Crystal, Space group, Case, Method, Remark, Result
ordered Hf0.5Zr0.5O2, "P21, No. 4", "point defect Cu_{i}, an ordered alloy, with the pure elements as reservoirs", r2SCAN with HSE06 band edges, a lower state may be missing; not checked against measurements, midgap formation energy 3.27 eV; ground-state defect charge for EF − EV = Eg/2 1 e
wurtzite BeO, P63mc, "vanadium (V, which isn't a vacancy) on Be's site, with the pure elements as reservoirs", rev-vdW-DF2 with HSE06 band edges, not checked against measurements, midgap formation energy 4.92 eV; ground-state defect charge for EF − EV = Eg/2 1 e
zinc blende Ge0.5Si0.5, -, "point defect Zn_{i}, with the pure elements as reservoirs", HSE06 hybrid DFT, a lower state may be missing; not checked against measurements, "midgap formation energy 2.65 eV; ground-state defect charge for EF − EV = Eg/2 0.00 e; formation energy (charge +2, Fermi level at VBM) 1.93 eV; formation energy (charge +1, Fermi level at VBM) 2.10 eV; formation energy (charge 0, Fermi level at VBM) 2.65 eV"
3C-SiC, -, "point defect H_{C}, with the pure elements as reservoirs", rev-vdW-DF2 with HSE06 band edges, not checked against measurements, midgap formation energy 3.61 eV; ground-state defect charge for EF − EV = Eg/2 1 e
baddeleyite-type HfO2, -, "point defect F_{i}, with the pure elements as reservoirs", HSE06 hybrid DFT, a lower state may be missing; not checked against measurements, "midgap formation energy -1.20 eV; ground-state defect charge for EF − EV = Eg/2 -1 e; formation energy (charge -1, Fermi level at VBM) 1.65 eV"
zinc blende CdS, -, "point defect Cu_{i}, with the pure elements as reservoirs", r2SCAN with HSE06 band edges, a lower state may be missing; not checked against measurements, midgap formation energy 0.54 eV; ground-state defect charge for EF − EV = Eg/2 1 e
rutile TiO2, "P42/mnm, No. 136", "point defect Zn_{i}, with the pure elements as reservoirs", r2SCAN with HSE06 band edges, a lower state may be missing; not checked against measurements, midgap formation energy -0.85 eV; ground-state defect charge for EF − EV = Eg/2 2 e
ordered Sc0.125Al0.875N, "Cm, No. 8", "point defect Zr_{Sc}, an ordered alloy, with the pure elements as reservoirs", r2SCAN with HSE06 band edges, not checked against measurements, midgap formation energy 0.48 eV; ground-state defect charge for EF − EV = Eg/2 1 e
HfSiO4, "I41/amd, No. 141", "point defect P_{Si}, with the pure elements as reservoirs", HSE06 hybrid DFT, not checked against measurements, "midgap formation energy 1.75 eV; ground-state defect charge for EF − EV = Eg/2 1 e; formation energy (charge +1, Fermi level at VBM) -1.86 eV; formation energy (charge -1, Fermi level at VBM) 9.61 eV"
ZB GaAs, -, "point defect In_{Ga}, with the pure elements as reservoirs", HSE06 hybrid DFT, not checked against measurements, "midgap formation energy 0.43 eV; ground-state defect charge for EF − EV = Eg/2 0.00 e; formation energy (charge 0, Fermi level at VBM) 0.43 eV"
CaF2, Fm-3m, "Y on Ca's site, with the pure elements as reservoirs", rev-vdW-DF2 with HSE06 band edges, not checked against measurements, midgap formation energy -1.62 eV; ground-state defect charge for EF − EV = Eg/2 1 e
alpha-AlF3, -, "point defect Mo_{i}, with the pure elements as reservoirs", rev-vdW-DF2 with HSE06 band edges, a lower state may be missing; an unsure finite-size correction; not checked against measurements, midgap formation energy 6.20 eV; ground-state defect charge for EF − EV = Eg/2 2 e
ordered In0.125Al0.875N, "Cm, No. 8", "point defect As_{In}, an ordered alloy, with the pure elements as reservoirs", rev-vdW-DF2 with HSE06 band edges, not checked against measurements, midgap formation energy 0.78 eV; ground-state defect charge for EF − EV = Eg/2 2 e
wurtzite AlN, P63mc, "Mn on Al's site, with the pure elements as reservoirs", HSE06 hybrid DFT, a hybrid suits this metal reservoir poorly; not checked against measurements, "midgap formation energy 2.48 eV; ground-state defect charge for EF − EV = Eg/2 -1 e; formation energy (charge +2, Fermi level at VBM) 0.96 eV; formation energy (charge +1, Fermi level at VBM) 1.68 eV; formation energy (charge 0, Fermi level at VBM) 2.98 eV; formation energy (charge -1, Fermi level at VBM) 5.28 eV"
ZrO2, P42/nmc, "In on Zr's site, with the pure elements as reservoirs", HSE06 hybrid DFT, a hybrid suits this metal reservoir poorly; not checked against measurements, "midgap formation energy 6.44 eV; ground-state defect charge for EF − EV = Eg/2 -1 e; formation energy (charge -1, Fermi level at VBM) 9.31 eV"
cubic diamond (C), -, "point defect Si_{i}, with the pure elements as reservoirs", HSE06 hybrid DFT, a lower state may be missing; not converged with the cell's size; not checked against measurements, "midgap formation energy 15.99 eV; ground-state defect charge for EF − EV = Eg/2 0.00 e; formation energy (charge 0, Fermi level at VBM) 15.99 eV; formation energy (charge -2, Fermi level at VBM) 24.19 eV"
ZnInGaO4, R3m, "Br on O's site, on the 3a site with 1 Ga + 3 Zn neighbours at a mean 1.98 Å, with the pure elements as reservoirs", rev-vdW-DF2 with HSE06 band edges, not converged with the cell's size; not checked against measurements, midgap formation energy 2.12 eV; ground-state defect charge for EF − EV = Eg/2 1 e
2H-MoS2, -, "point defect Se_{S}, with the pure elements as reservoirs", r2SCAN+rVV10 with HSE06 band edges, not checked against measurements, midgap formation energy 0.37 eV; ground-state defect charge for EF − EV = Eg/2 0.00 e
Si2ON2, Cmc21, "As on Si's site, with the pure elements as reservoirs", rev-vdW-DF2 with HSE06 band edges, not checked against measurements, midgap formation energy 6.01 eV; ground-state defect charge for EF − EV = Eg/2 1 e
beta-Ga2O3, "C2/m, No. 12", "point defect F_{i}, with the pure elements as reservoirs", HSE06 hybrid DFT, a lower state may be missing; not checked against measurements, "midgap formation energy 0.43 eV; ground-state defect charge for EF − EV = Eg/2 -1 e; formation energy (charge -1, Fermi level at VBM) 2.55 eV"
WO3, "P21/c, No. 14", "point defect Ta_{W}, with the pure elements as reservoirs", r2SCAN with HSE06 band edges, not checked against measurements, midgap formation energy -1.04 eV; ground-state defect charge for EF − EV = Eg/2 -1 e
cubic SrTiO3, Pm-3m, "Al on Ti's site, with the pure elements as reservoirs", HSE06 hybrid DFT, a hybrid suits this metal reservoir poorly; not checked against measurements, "midgap formation energy 2.08 eV; ground-state defect charge for EF − EV = Eg/2 -1 e; formation energy (charge -1, Fermi level at VBM) 3.75 eV"
ferroelectric LiNbO3, "R3c, No. 161", "point defect Na_{i}, with the pure elements as reservoirs", rev-vdW-DF2 with HSE06 band edges, a lower state may be missing; the guest may have taken a host atom's site; not checked against measurements, midgap formation energy -1.45 eV; ground-state defect charge for EF − EV = Eg/2 1 e
Pb2ZrTiO6, R3m, "Ru on Ti's site, with the pure elements as reservoirs", r2SCAN with HSE06 band edges, not checked against measurements, midgap formation energy 7.04 eV; ground-state defect charge for EF − EV = Eg/2 0.00 e
zinc blende AlP, -, "point defect Ta_{i}, with the pure elements as reservoirs", HSE06 hybrid DFT, a lower state may be missing; a hybrid suits this metal reservoir poorly; not checked against measurements, "midgap formation energy 3.16 eV; ground-state defect charge for EF − EV = Eg/2 2 e; formation energy (charge +2, Fermi level at VBM) 0.88 eV; formation energy (charge +1, Fermi level at VBM) 2.19 eV; formation energy (charge 0, Fermi level at VBM) 4.01 eV"
alpha-Si3N4, -, "point defect P_{i}, with the pure elements as reservoirs", HSE06 hybrid DFT, a lower state may be missing; not checked against measurements, "midgap formation energy 5.29 eV; ground-state defect charge for EF − EV = Eg/2 0.00 e; formation energy (charge +3, Fermi level at VBM) 0.16 eV; formation energy (charge +2, Fermi level at VBM) 0.93 eV; formation energy (charge +1, Fermi level at VBM) 2.74 eV; formation energy (charge 0, Fermi level at VBM) 5.29 eV"
2H-WSe2, -, "point defect B_{W}, with the pure elements as reservoirs", rev-vdW-DF2 with HSE06 band edges, not checked against measurements, midgap formation energy 4.63 eV; ground-state defect charge for EF − EV = Eg/2 -1 e
2H-WS2, "P63/mmc, No. 194", "point defect Mo_{W}, with the pure elements as reservoirs", HSE06 hybrid DFT, a hybrid suits this metal reservoir poorly; not checked against measurements, "midgap formation energy -0.21 eV; ground-state defect charge for EF − EV = Eg/2 0.00 e; formation energy (charge 0, Fermi level at VBM) -0.21 eV"
B4 ZnO, -, "point defect Ti_{Zn}, with the pure elements as reservoirs", r2SCAN with HSE06 band edges, not checked against measurements, midgap formation energy -5.18 eV; ground-state defect charge for EF − EV = Eg/2 2 e
diamond-cubic Ge, "Fd-3m, No. 227", "point defect Fe_{i}, with the pure elements as reservoirs", r2SCAN with HSE06 band edges, an unsure finite-size correction; a lower state may be missing; not checked against measurements, midgap formation energy 2.53 eV; ground-state defect charge for EF − EV = Eg/2 1 e
B-Ta2O5, -, "point defect Mg_{i}, with the pure elements as reservoirs", HSE06 hybrid DFT, a lower state may be missing; not checked against measurements, "midgap formation energy -4.52 eV; ground-state defect charge for EF − EV = Eg/2 2 e; formation energy (charge +2, Fermi level at VBM) -9.28 eV"
ordered Ge0.25Si0.75, "P-4m2, No. 115", "point defect S_{Ge}, an ordered alloy, with the pure elements as reservoirs", rev-vdW-DF2 with HSE06 band edges, not checked against measurements, midgap formation energy 0.97 eV; ground-state defect charge for EF − EV = Eg/2 1 e